First-principles data

Task: estimate the HSEsol result for O₆Rh₂W (space group P4₂/mnm).
Answer: volume 10 Å³ per atom

Task: estimate the r2SCAN result for B₂Ni₂Tc (space group Pnnm).
Answer: volume 9 Å³ per atom